r2SCAN meta-GGA predicts that CoNi5 [Cmmm] has a colour parameter L* of 86, a CIELAB red-green coordinate a* of 0.00, a b* (CIELAB color) of -1 and a metric chroma C*ab of 1.
r2SCAN meta-GGA gives Y2IrCu3Ge4 [P-4m2] a colour parameter L* of 77, a CIELAB red-green coordinate a* of 2, a b* (CIELAB color) of -1 and a metric chroma C*ab of 3.
r2SCAN+rVV10 gives Ba2Ag3InSb4 [P-4m2] a colour parameter L* of 72, a CIELAB red-green coordinate a* of -1, a b* (CIELAB color) of -5 and a metric chroma C*ab of 5.
r2SCAN meta-GGA gives BaCu3Al2 [Cmcm] a colour parameter L* of 78, a CIELAB red-green coordinate a* of 0.00, a b* (CIELAB color) of 4 and a metric chroma C*ab of 4.
r2SCAN meta-GGA gives MgNiPd4Ga2 [P4/mmm] a colour parameter L* of 82, a CIELAB red-green coordinate a* of 2, a b* (CIELAB color) of 5 and a metric chroma C*ab of 5.
r2SCAN meta-GGA gives Ba2Mg3Al [R-3m] a colour parameter L* of 81, a CIELAB red-green coordinate a* of 0.00, a b* (CIELAB color) of 7 and a metric chroma C*ab of 7.
r2SCAN meta-GGA gives Sc3Mg2Pd3 [Immm] a colour parameter L* of 78, a CIELAB red-green coordinate a* of 1, a b* (CIELAB color) of 23 and a metric chroma C*ab of 23.
r2SCAN meta-GGA gives LaIn2Ge2 [P-3m1] a colour parameter L* of 78, a CIELAB red-green coordinate a* of -3, a b* (CIELAB color) of 2 and a metric chroma C*ab of 3.
r2SCAN meta-GGA predicts that Zr2GaGe3 [Amm2] has a colour parameter L* of 78, a CIELAB red-green coordinate a* of 0.00, a b* (CIELAB color) of 0.00 and a metric chroma C*ab of 0.00.
r2SCAN meta-GGA gives LaMg4Pd2 [Cmmm] a colour parameter L* of 86, a CIELAB red-green coordinate a* of 1, a b* (CIELAB color) of 14 and a metric chroma C*ab of 14.
r2SCAN meta-GGA predicts that Mg6IrPd5 [Cmmm] has a colour parameter L* of 83, a CIELAB red-green coordinate a* of -1, a b* (CIELAB color) of 5 and a metric chroma C*ab of 5.
r2SCAN+rVV10 predicts that LiSn2Br6 [Pnnm] has a colour parameter L* of 48, a CIELAB red-green coordinate a* of 0.00, a b* (CIELAB color) of -5 and a metric chroma C*ab of 5.
r2SCAN meta-GGA gives RhCuZn4 [Cmcm] a colour parameter L* of 78, a CIELAB red-green coordinate a* of 4, a b* (CIELAB color) of 4 and a metric chroma C*ab of 5.
r2SCAN meta-GGA predicts that PdAu5Ga4 [C2/m] has a colour parameter L* of 84, a CIELAB red-green coordinate a* of 3, a b* (CIELAB color) of 3 and a metric chroma C*ab of 4.
r2SCAN meta-GGA gives GdIn [P4/mmm] a colour parameter L* of 77, a CIELAB red-green coordinate a* of -3, a b* (CIELAB color) of 1 and a metric chroma C*ab of 3.
r2SCAN meta-GGA predicts that ScZr2 [Cmcm] has a colour parameter L* of 82, a CIELAB red-green coordinate a* of 0.00, a b* (CIELAB color) of 1 and a metric chroma C*ab of 1.